First-principles data

| Formula | Space group | Case | Theory | Remark | Isotropic HFCC of ²⁹Si [MHz] | Anisotropic ²⁹Si hyperfine constant b (A∥ = a + 2b) [MHz] |
|---|---|---|---|---|---|---|
| diamond cubic silicon | - | complex of C on a lattice site and F at an interstitial site, charge 0, spin 1/2, about Cs symmetry, nucleus: Si with 4 Si at 2.35 to 2.41 Å, 4.17 Å from the atom with the most spin, mean of 2 alike | HSE06 | this charge is never the stable one; probably depends on the cell's size; the isotropic part lacks core polarization | -27.1 | -0.33 |
| beta-silicon nitride | - | complex of B incorporated on the Si sublattice and C incorporated on the Si sublattice, charge +1, spin 1, about Cs symmetry, nucleus: Si with 4 N at 1.73 to 1.75 Å, 3.15 Å from the atom with the most spin, mean of 2 alike | PBEsol on HSE06 geometries | the isotropic part lacks core polarization | 3.33 | -0.48 |
| 4H-silicon carbide | - | complex of F at an interstitial site and O at an interstitial site, 4H polytype, charge 0, spin 1/2, about Cs symmetry, nucleus: Si with 4 C at 1.85 to 1.89 Å, 1.85 Å from the atom with the most spin, mean of 2 alike | PBEsol on HSE06 geometries | this charge is never the stable one; the isotropic part lacks core polarization | 5.14 | -0.95 |
| alpha-quartz silica | P3221, trigonal | complex of As incorporated on the Si sublattice and H at an interstitial site, charge -1, spin 1/2, about C1 symmetry, nucleus: Si with 4 O at 1.60 to 1.63 Å, 3.04 Å from the atom with the most spin | r2SCAN on HSE06 geometries | this charge is never the stable one; the isotropic part lacks core polarization | -11.8 | -1.06 |